ωB97M-V/SMD//B3LYP-D4 gives the aqueous cleavage of the Ge-H bond of GeH2(GeH3)-H (a cluster model of germanium) by F⁻ with NH4⁺ (3 further explicit waters, etchant at 1 mol/L, its parts already together, direct path with no adduct) (remark: this method missed its lab check) a Gibbs energy of the reactant complex relative to the separated reactants (25 °C) of 28.8 kJ/mol, a Gibbs energy of the transition state relative to the separated reactants (Ge-F forms, Ge-H breaks and H transfer, 25 °C) of 146.5 kJ/mol and a Gibbs energy of the product complex relative to the separated reactants (25 °C) of 44.6 kJ/mol.
r2SCAN-D4/SMD//B3LYP-D4 gives the breaking of the Al-N bond in a cluster model of AlN, Al(OH)2(H2O)-NH2, on reaction with OH⁻ in the aqueous phase (microsolvated by 3 additional H2O, c(etchant) = 1 mol/L, bond hydrolysis) (remark: this method missed its lab check; includes the metal's uptake of water; the metal may hold too few waters) a Gibbs energy of the reactant complex relative to the separated reactants (25 °C) of -19.9 kJ/mol, a Gibbs energy of the transition state relative to the separated reactants (Al-N breaks, 25 °C) of -12.5 kJ/mol and a Gibbs energy of the product complex relative to the separated reactants (25 °C) of -30.8 kJ/mol.
ωB97M-V/C-PCM//B3LYP-D4 predicts that the aqueous cleavage of the Si-O bond of Si(OH)3-OSi(OH)3 (a cluster model of SiO2) by HF (1 further explicit water, etchant at 1 mol/L, associative path) (remark: this method missed its lab check) has a Gibbs energy of the reactant complex relative to the separated reactants (25 °C) of 18.9 kJ/mol, a Gibbs energy of the first transition state relative to the separated reactants (Si-F forms and H transfer, 25 °C) of 72.6 kJ/mol, a Gibbs energy of the first intermediate relative to the separated reactants (adduct, 25 °C) of 41.7 kJ/mol, a Gibbs energy of the second transition state relative to the separated reactants (H transfer, 25 °C) of 42.2 kJ/mol, a Gibbs energy of the second intermediate relative to the separated reactants (adduct, 25 °C) of 23.1 kJ/mol and a Gibbs energy of the third transition state relative to the separated reactants (2 H transfers, 25 °C) of 63.6 kJ/mol.
ωB97M-V/SMD//B3LYP-D4 predicts that the cleavage of the In–O bond by H3PO4 in water for the InF2(H2O)-OIn(OH)2(H2O) cluster model of In2O3 (microsolvated by 3 extra waters, 1 mol/L etchant, metal binds the entering ligand first) (remark: this method missed its lab check; includes the metal's uptake of water; the metal may hold too few waters; forms with a further bridge, which can be much lower, were left out) has a Gibbs energy of the reactant complex relative to the separated reactants (25 °C) of -107.4 kJ/mol, a Gibbs energy of the first transition state relative to the separated reactants (In-O forms, 25 °C) of -90.7 kJ/mol, a Gibbs energy of the intermediate relative to the separated reactants (with the bond whole and a new group other than water on the metal, 25 °C) of -127.4 kJ/mol, a Gibbs energy of the second transition state relative to the separated reactants (In-O breaks and H transfer, 25 °C) of -94.5 kJ/mol and a Gibbs energy of the product complex relative to the separated reactants (25 °C) of -99.4 kJ/mol.
ωB97M-V/C-PCM//B3LYP-D4 gives the aqueous oxidation of the Ge-H bond of GeH2(GeH3)-H (a cluster model of germanium) by H2O2 with NH3 (3 further explicit waters, etchant at 1 mol/L, its parts already together, one-step oxidation) (remark: this method missed its lab check) a Gibbs energy of the reactant complex relative to the separated reactants (25 °C) of 41.1 kJ/mol and a Gibbs energy of the product complex relative to the separated reactants (25 °C) of -319.3 kJ/mol.
PBE0-D3(BJ)/SMD//B3LYP-D4 gives the reaction in water of the OH⁻ anion with the silicon nitride model compound SiF3-N(SiH3)2 to break the Si–N bond (etchant at 1 mol/L, no additional explicit waters, associative path) (remark: this method missed its lab check; with so few waters the separated reactants lie too high, so the etchant seems too reactive) a Gibbs energy of the reactant complex relative to the separated reactants (25 °C) of 16.9 kJ/mol, a Gibbs energy of the intermediate relative to the separated reactants (adduct, 25 °C) of -131.9 kJ/mol, a Gibbs energy of the second transition state relative to the separated reactants (Si-N breaks and H transfer, 25 °C) of -40.3 kJ/mol and a Gibbs energy of the product complex relative to the separated reactants (25 °C) of -112.8 kJ/mol.
ωB97M-V/C-PCM//B3LYP-D4 gives the aqueous cleavage of the Si-O bond of SiF3-OSiH3 (a cluster model of SiO2) by water (no further explicit waters, etchant at 1 mol/L, associative path) (remark: this method missed its lab check) a Gibbs energy of the reactant complex relative to the separated reactants (25 °C) of 10.3 kJ/mol, a Gibbs energy of the first transition state relative to the separated reactants (Si-O forms, 25 °C) of 23.2 kJ/mol, a Gibbs energy of the first intermediate relative to the separated reactants (adduct, 25 °C) of 22.5 kJ/mol, a Gibbs energy of the second transition state relative to the separated reactants (H transfer, 25 °C) of 112.8 kJ/mol, a Gibbs energy of the second intermediate relative to the separated reactants (adduct, 25 °C) of 37.8 kJ/mol and a Gibbs energy of the third transition state relative to the separated reactants (Si-O breaks, 25 °C) of 39.8 kJ/mol.
r2SCAN-D4/SMD//B3LYP-D4 predicts that the aqueous oxidation of the Ge-Ge bond of GeH-Ge at a corner of a ten-atom cage cut from germanium and capped with H, as on a (111) face (a cluster model of germanium) by HO2⁻ (3 further explicit waters, etchant at 1 mol/L, multistep oxidation) (remark: this method missed its lab check) has a Gibbs energy of the reactant complex relative to the separated reactants (25 °C) of 18.5 kJ/mol, a Gibbs energy of the intermediate relative to the separated reactants (with the bond whole, 25 °C) of 86.5 kJ/mol, a Gibbs energy of the second transition state relative to the separated reactants (Ge-O forms, Ge-Ge breaks, O-O breaks and H transfer, 25 °C) of 80.7 kJ/mol and a Gibbs energy of the product complex relative to the separated reactants (25 °C) of -288.8 kJ/mol.
r2SCAN-D4/SMD//B3LYP-D4 predicts that the NH3-aided attack of water that breaks the Ge–Ge bond of the Ge cluster model GeH(OH)2-GeH3 in the aqueous phase (associative attack at 1 molar etchant, with 3 more water molecules included explicitly) (remark: this method missed its lab check) has a Gibbs energy of the reactant complex relative to the separated reactants (25 °C) of 12.6 kJ/mol, a Gibbs energy of the first intermediate relative to the separated reactants (adduct, 25 °C) of 44.1 kJ/mol, a Gibbs energy of the second transition state relative to the separated reactants (Ge-Ge breaks, 25 °C) of 92.7 kJ/mol, a Gibbs energy of the second intermediate relative to the separated reactants (with the bond broken and a new group on the center, 25 °C) of 80.1 kJ/mol, a Gibbs energy of the third transition state relative to the separated reactants (H transfer, 25 °C) of 84.2 kJ/mol and a Gibbs energy of the product complex relative to the separated reactants (25 °C) of 7.0 kJ/mol.
ωB97M-V/SMD//B3LYP-D4 gives the aqueous cleavage of the Si-Si bond of SiH2-SiH2 in the ring SiH2(SiH2)5 (a cluster model of amorphous silicon) by HF2⁻ (3 further explicit waters, etchant at 1 mol/L, associative path) (remark: this method missed its lab check) a Gibbs energy of the reactant complex relative to the separated reactants (25 °C) of 28.3 kJ/mol, a Gibbs energy of the first transition state relative to the separated reactants (Si-F forms and 2 H transfers, 25 °C) of 70.1 kJ/mol, a Gibbs energy of the first intermediate relative to the separated reactants (adduct, 25 °C) of 57.5 kJ/mol, a Gibbs energy of the second intermediate relative to the separated reactants (with the bond broken and a new group on the center, 25 °C) of 85.2 kJ/mol, a Gibbs energy of the third transition state relative to the separated reactants (2 H transfers, 25 °C) of 101.8 kJ/mol and a Gibbs energy of the product complex relative to the separated reactants (25 °C) of -61.3 kJ/mol.
LC-ωPBE-D3(BJ)/SMD//B3LYP-D4 predicts that the aqueous oxidation of the Cd-Se bond of Cd(OH)(H2O)2-SeH (a cluster model of CdSe) by Br2 (3 further explicit waters, etchant at 1 mol/L, multistep oxidation) (remark: this method missed its lab check; includes the metal's uptake of water; the metal may hold too few waters) has a Gibbs energy of the reactant complex relative to the separated reactants (25 °C) of 7.7 kJ/mol, a Gibbs energy of the second intermediate relative to the separated reactants (with the bond whole and no new group other than water on the metal after the oxidant has split, 25 °C) of -88.6 kJ/mol, a Gibbs energy of the third intermediate relative to the separated reactants (with the bond whole and no new group other than water on the metal after the oxidant has split, 25 °C) of -93.6 kJ/mol, a Gibbs energy of the fourth transition state relative to the separated reactants (Cd-Br forms, 25 °C) of -90.5 kJ/mol, a Gibbs energy of the fourth intermediate relative to the separated reactants (with the bond whole and a new group other than water on the metal after the oxidant has split, 25 °C) of -108.7 kJ/mol and a Gibbs energy of the product complex relative to the separated reactants (25 °C) of -166.8 kJ/mol.
ωB97M-V/SMD//B3LYP-D4 predicts that acid hydrolysis of the Ge-Ge bond of Ge(OH)3-GeH3 with H3O⁺ in aqueous solution (germanium cluster model) (associative attack at 1 molar etchant, with 3 more water molecules included explicitly) (remark: this method missed its lab check; probably too high, as the hydronium must stay beside the bond) has a Gibbs energy of the reactant complex relative to the separated reactants (25 °C) of 22.0 kJ/mol, a Gibbs energy of the first transition state relative to the separated reactants (Ge-O forms and H transfer, 25 °C) of 42.4 kJ/mol, a Gibbs energy of the first intermediate relative to the separated reactants (adduct, 25 °C) of 41.3 kJ/mol, a Gibbs energy of the second transition state relative to the separated reactants (Ge-Ge breaks and 2 H transfers, 25 °C) of 208.1 kJ/mol, a Gibbs energy of the second intermediate relative to the separated reactants (with the bond broken and a new group on the center, 25 °C) of 207.6 kJ/mol and a Gibbs energy of the product complex relative to the separated reactants (25 °C) of 41.0 kJ/mol.
ωB97M-V/SMD//B3LYP-D4 predicts that cleavage of SiH2(NH2)-SiH3 at its Si-Si bond by the OH⁻ anion in water, as a cluster model for silicon-rich nitride (associative attack at 1 molar etchant, with 3 more water molecules included explicitly) (remark: this method missed its lab check) has a Gibbs energy of the reactant complex relative to the separated reactants (25 °C) of 28.1 kJ/mol, a Gibbs energy of the first transition state relative to the separated reactants (Si-O forms and H transfer, 25 °C) of 37.8 kJ/mol, a Gibbs energy of the first intermediate relative to the separated reactants (adduct, 25 °C) of 15.7 kJ/mol, a Gibbs energy of the second transition state relative to the separated reactants (Si-Si breaks, 25 °C) of 22.3 kJ/mol, a Gibbs energy of the second intermediate relative to the separated reactants (with the bond broken and a new group on the center, 25 °C) of -4.5 kJ/mol and a Gibbs energy of the third transition state relative to the separated reactants (H transfer, 25 °C) of 2.5 kJ/mol.
ωB97M-V/SMD//B3LYP-D4 predicts that the aqueous cleavage of the Zn-O bond of Zn(OH)(H2O)2-OZn(OH)(H2O)2 (a cluster model of an oxide of In, Ga, Zn or Sn, such as IGZO or ITO) by Cl⁻ (microsolvated by 3 extra waters, 1 mol/L etchant, metal binds the entering ligand first) (remark: this method missed its lab check; includes the metal's uptake of water; the metal may hold too few waters; forms with a further bridge, which can be much lower, were left out) has a Gibbs energy of the reactant complex relative to the separated reactants (25 °C) of -10.3 kJ/mol and a Gibbs energy of the intermediate relative to the separated reactants (with the bond whole and a new group other than water on the metal, 25 °C) of -32.3 kJ/mol.
r2SCAN-D4/SMD//B3LYP-D4 predicts that hydrolytic Si–Br bond cleavage by aqueous acid (H3O⁺) in the Si(SiH3)3–Br cluster model of halogen-etched Si (associative attack at 1 molar etchant, with 2 more water molecules included explicitly) (remark: this method missed its lab check; probably too high, as the hydronium must stay beside the bond) has a Gibbs energy of the reactant complex relative to the separated reactants (25 °C) of 36.9 kJ/mol, a Gibbs energy of the intermediate relative to the separated reactants (adduct, 25 °C) of 62.8 kJ/mol and a Gibbs energy of the product complex relative to the separated reactants (25 °C) of 66.5 kJ/mol.
r2SCAN-D4/SMD//B3LYP-D4 gives the wet-etch reaction in which aqueous HF2⁻ breaks the Si-Si bond of silicon modeled as a SiH2(SiH3)-SiH3 cluster (associative attack at 1 molar etchant, with 6 more water molecules included explicitly) (remark: this method missed its lab check) a Gibbs energy of the reactant complex relative to the separated reactants (25 °C) of 38.8 kJ/mol, a Gibbs energy of the first transition state relative to the separated reactants (Si-F forms, 25 °C) of 79.2 kJ/mol, a Gibbs energy of the first intermediate relative to the separated reactants (adduct, 25 °C) of 71.2 kJ/mol, a Gibbs energy of the second intermediate relative to the separated reactants (with the bond broken and a new group on the center, 25 °C) of 115.3 kJ/mol, a Gibbs energy of the third intermediate relative to the separated reactants (with the bond broken and a new group on the center, 25 °C) of 105.6 kJ/mol and a Gibbs energy of the product complex relative to the separated reactants (25 °C) of -36.9 kJ/mol.